| Formula | System | Functional | Remark | Initial-state Zn 1s core-level binding energy shift relative to the Zn average in the defect-free film [eV] | Initial-state chemical shift of the Zn 1s XPS binding energy from the same atom's defect-free value [eV] |
|---|---|---|---|---|---|
| amorphous gallium zinc oxide with an atomic Ga:Zn ratio of 1:1 | Zn atom (with a share of the trapped electrons; neighbours O at 1.85 and 2.33 Å; nearest metal Ga at 2.40 Å; 2.17 Å from the defect) at an O vacancy holding one H (charge -1; as H on metal; the missing O was bonded to 2 Ga and 1 Zn; nearest metals Ga at 1.7 Å, Ga at 2.0 Å, Zn at 2.2 Å, Ga at 3.6 Å and Ga at 3.6 Å) | r2SCAN | not checked against measurements; a learned potential made the glass; metals trap two of the electrons; without the cell's charged background, about 0.2 eV higher per unit of positive charge; with the core hole its sign may differ | 1.04 | 0.27 |
| amorphous gallium zinc oxide with an atomic Ga:Zn ratio of 1:5 | Zn atom (bonded to 4 O; 3.03 Å from the defect) at an O vacancy holding one H (charge +1; as H on metal; the missing O was bonded to 4 Zn; nearest metals Zn at 1.8 Å, Zn at 1.9 Å, Zn at 2.6 Å, Zn at 2.7 Å and Zn at 3.1 Å) | r2SCAN | not checked against measurements; a learned potential made the glass; without the cell's charged background, about 0.2 eV higher per unit of positive charge; with the core hole its sign may differ | 0.47 | -0.09 |
| amorphous indium zinc oxide with an atomic In:Zn ratio of 1:5 | Zn atom (bonded to 3 O; 3.75 Å from the defect) at an O vacancy (charge +2; the missing O was bonded to 4 Zn; nearest metals Zn at 2.1 Å, Zn at 2.4 Å, Zn at 2.5 Å, Zn at 3.1 Å and Zn at 3.2 Å) | r2SCAN | not checked against measurements; a learned potential made the glass; includes a lasting rearrangement of the glass; without the cell's charged background, about 0.2 eV higher per unit of positive charge; with the core hole its sign may differ | 1.05 | 0.20 |
| amorphous gallium zinc oxide with an atomic Ga:Zn ratio of 1:2 | Zn atom (bonded to 4 O; 3.56 Å from the defect) at interstitial H (charge +1; as a hydroxyl; nearest metals Zn at 2.2 Å, Ga at 2.5 Å, Zn at 2.5 Å, Zn at 2.9 Å and Ga at 3.0 Å) | r2SCAN | not checked against measurements; a learned potential made the glass; without the cell's charged background, about 0.2 eV higher per unit of positive charge; with the core hole its sign may differ | -0.10 | 0.02 |